Task: estimate the r²SCAN result for LiMgPdPt (#216).
Answer: line resistivity at 8 nm linewidth and 300 K (square cross-section, r2SCAN) 16.8 μΩ cm

Q: What does r²SCAN give for HfZnGaAl (#47)?
A: The line resistivity at 8 nm linewidth and 300 K (square cross-section, r2SCAN) is 25.6 μΩ cm.

Q: What does r²SCAN give for LuRu2P2 (#139)?
A: The line resistivity at 8 nm linewidth and 300 K (square cross-section, r2SCAN) is 22.8 μΩ cm.

Q: What does r²SCAN give for Hf2TcIn (#123)?
A: The line resistivity at 8 nm linewidth and 300 K (square cross-section, r2SCAN) is 61.3 μΩ cm.

Q: What does r²SCAN give for IrSb (P63/mmc)?
A: The line resistivity at 8 nm linewidth and 300 K (square cross-section, r2SCAN) is 32.0 μΩ cm.

Task: estimate the r²SCAN result for LiCaGa3 (#166).
Answer: line resistivity at 8 nm linewidth and 300 K (square cross-section, r2SCAN) 129.9 μΩ cm

Task: estimate the r²SCAN result for LiAg2Al5 (R-3m).
Answer: line resistivity at 8 nm linewidth and 300 K (square cross-section, r2SCAN) 19.1 μΩ cm

Q: What does r²SCAN give for Th3Ti2N6 (#139)?
A: The line resistivity at 8 nm linewidth and 300 K (square cross-section, r2SCAN) is 98.6 μΩ cm.